{"formula": "Si₃₆N₂₂C₂₈H₅₄ model of a-SiCN:H at 39 at% H", "case": "reaction Si-H + CH3OH → Si-OCH3 + H2 of one molecule with one Si-H bond, at one 1.49 Å bond picked for a low transition state, with the attacked Si bonded to 1 H, 2 N and 1 C, and the leaving H to 1 Si", "xc": "PBE0-D3(BJ) on r2SCAN+rVV10 geometries", "remark": "the glass is a bond-switching model", "calculated gamma-point energy gap of the simulation cell before exposure to the molecule [eV]": 5.49, "calculated Eg (supercell, Γ, pre-reaction complex) [eV]": 5.57, "calculated Γ-point band gap of the cell at the transition state [eV]": 4.90, "calculated band gap Eg of the simulation cell (Γ point, product) [eV]": 5.57}